Simulation summary

When RuTi16Zn15O48 (R3) (wavelength: 450, thickness: 1000, diameter: 30, bias: 2, gap: own, bands: semilocal) is calculated with a photodiode's simulation (drift-diffusion, with r²SCANh's gap and AMSET on r²SCAN's bands), the photodiode bandwidth is 1.17 GHz, the quantum efficiency at 450 nm is 100 %, the bandwidth-efficiency product is 1.17 GHz and the saturation current density is 117.7 A/cm².